At the r2SCAN+rVV10 level, an O atom (in a molecule with no bond to the surface; bonded to C; accepting 2 H bonds from O) of intact adsorbed butanal on a-SiO2 functionalized with OH at 4.1 groups/nm² (θ = 0.69 nm⁻²) (remark: one small patch, and a learned potential made the glass; the surface is metastable, as it has a lower form; at best metastable, as a reacted form is lower) shows a d_O-C of 1.22 angstrom, a shortest H···acceptor distance among hydrogen bonds accepted from O of 1.80 angstrom and a height along the surface normal, measured from the adsorbate-free slab's topmost heavy atom of -0.3 angstrom.

At the r2SCAN+rVV10 level, an O atom (in C4O4W; bonded to C, and to 2 Mo of the surface) of the adsorbed product of the step W(CO)5* → W(CO)4* + CO* (earlier: W(CO)6 dissociates at its bond to CO) on bare Mo(110) (coverage 0.89 per nm²) (remark: the product may have lower forms) shows a d_O-C of 1.35 angstrom, a shortest O–Mo bond length to the surface of 2.11 angstrom, a d_max(O–Mo_surf) of 2.32 angstrom and a height along the surface normal, measured from the adsorbate-free slab's topmost heavy atom of 1.8 angstrom.